DFT results

SmZn2Al2 (I4/mmm)
functional: DFT (PBE)
bulk modulus: 80 GPa

hexagonal SmCo3B2 (P6/mmm), NM calculation
functional: DFT (PBE)
bulk modulus: 203 GPa

tetragonal Na6BiSb (P4/nmm)
functional: r2SCAN+rVV10
bulk modulus: 23 GPa

cubic Zr6AgAu (Pm-3)
functional: r2SCAN meta-GGA
bulk modulus: 115 GPa

Ag2PbO2 (C2/c)
functional: r2SCAN meta-GGA
bulk modulus: 48 GPa

rocksalt cadmium(II) sulfide
functional: r2SCAN+rVV10
bulk modulus: 86 GPa
experiment: CdS (P63mc): bulk modulus = 64.3 GPa

tetragonal Ta2ZnGa2Al3 (P-4m2)
functional: r2SCAN meta-GGA
bulk modulus: 141 GPa

Re2Ni3Si (P63/mmc)
functional: r2SCAN meta-GGA
bulk modulus: 315 GPa

orthorhombic Cu3BrCl2 (Cmc2_1)
functional: r2SCAN+rVV10
bulk modulus: 58 GPa

AgSc3Ru2Te3 (Imm2)
functional: r2SCAN meta-GGA
bulk modulus: 102 GPa

tetragonal CoAu2Ga6 (I4/mmm)
functional: r2SCAN meta-GGA
bulk modulus: 103 GPa

trigonal Tl2Bi2S (P-3m1)
functional: r2SCAN+rVV10
bulk modulus: 22 GPa

NaLuCr2O8 (I-4m2)
functional: r2SCAN meta-GGA
bulk modulus: 93 GPa

Ni3N (P6322)
functional: r2SCAN meta-GGA
bulk modulus: 222 GPa

orthorhombic Ba2Sn (Pnma)
functional: r2SCAN+rVV10
bulk modulus: 22 GPa

rhombohedral Cu3ScS3 (R-3)
functional: r2SCAN meta-GGA
bulk modulus: 89 GPa